DFT results

When the (110) half-Heusler TiNiGe surface (5.9 Å film) is calculated with r²SCAN+rVV10, the surface energy is 2.6 J/m2.
We ran r2SCAN on the (110) Mn4FePtNi4 surface (space group P4/m, tetragonal) (9.4 Å film) and found that its surface energy is 1.9 J/m2.
We ran LDA on the (111) EuTl3 surface (space group Pm-3m, cubic) (8.2 Å film) (remark: doubtful: it includes the strain energy of another functional's geometry) and found that its surface energy is 0.7 J/m2.
We ran PET-OMat-S+D3(BJ) (machine-learned potential) on the (010) CsRbTlSb surface (space group Imm2, orthorhombic) (6.2 Å film) and found that its surface energy is 0.2 J/m2.
We ran HSE06 on the (110) SrPSe3 surface (space group P21/c, monoclinic) (9.2 Å film) (remark: doubtful: it includes the strain energy of another functional's geometry) and found that its surface energy is 0.5 J/m2.
When the (11-20) HfTiNi2Si2 surface (space group R3m, rhombohedral) (9.9 Å film) is calculated with LDA (remark: doubtful: it includes the strain energy of another functional's geometry), the surface energy is 2.7 J/m2.
When the (010) surface of TaIr5 (space group Cmmm) (11.6 Å film) is calculated with vdW-DF-cx (remark: doubtful: it includes the strain energy of another functional's geometry), the surface energy is 3.2 J/m2.
When the (100) HgS surface (space group P42/mnm, tetragonal) (14.3 Å film) is calculated with LDA (remark: doubtful: it includes the strain energy of another functional's geometry), the surface energy is 0.2 J/m2.
We ran r2SCAN on the (001) CoCu2Al8 surface (space group C2/m, monoclinic) (5.0 Å film) and found that its surface energy is 1.1 J/m2.
We ran HSE06 on the (110) VNi2Al surface (space group P4/mmm, tetragonal) (7.5 Å film) (remark: doubtful: it includes the strain energy of another functional's geometry) and found that its surface energy is 2.0 J/m2.
When the (100) surface of Pt4Si (space group P4/nmm) (7.9 Å film) is calculated with PBEsol, the surface energy is 2.0 J/m2.
We ran SevenNet-0 (machine-learned potential) on the (110) ordered IrIn0.2Ga0.8 surface (space group P4/mmm, tetragonal) (8.5 Å film) and found that its surface energy is 1.2 J/m2.